Simulation summary

compound	space group	system	functional	remark	result
CoSi2	Fm-3m, #225	fluorite phase, compressive loading parallel to [110], uniaxial stress condition	r²SCAN	past the first instability in r2SCAN	distance between the Si-Si neighbours that the load stretches most (at 6% compressive strain) 2.908 Å; distance between the Si-Si neighbours that the load stretches most (at 8% compressive strain) 3.001 Å; distance between the Si-Si neighbours that the load stretches most (at 10% compressive strain) 3.092 Å; distance between the Si-Si neighbours that the load stretches most (at 12% compressive strain) 3.170 Å; distance between the Si-Si neighbours that the load stretches most (at 12.5% compressive strain) 3.192 Å; distance between the Si-Si neighbours that the load stretches most (at 13% compressive strain) 3.211 Å
Si	Fd-3m, #227	under (111)[1-10] shear, all other stress components relaxed	r²SCAN	-	distance between the Si-Si neighbours that the load stretches most (at 17.5% shear strain) 2.383 Å; distance between the Si-Si neighbours that the load stretches most (at 21% shear strain) 2.393 Å; distance between the Si-Si neighbours that the load stretches most (at 24.5% shear strain) 2.404 Å; distance between the Si-Si neighbours that the load stretches most (at 28% shear strain) 2.417 Å; distance between the Si-Si neighbours that the load stretches most (at 31.5% shear strain) 2.431 Å; distance between the Si-Si neighbours that the load stretches most (at 35% shear strain) 2.445 Å